trigonal Fr2KI3 [P-3m1], P3m1 chemical order, 17% hetero-pairs
functional: PET-MAD-S 1.6+D3(BJ) (machine-learned potential)
formation energy: -1.88 eV per atom

tetragonal WCu3Ni4 [I4/mmm]
functional: MACE-MPA-0 (machine-learned potential)
formation energy: 0.03 eV per atom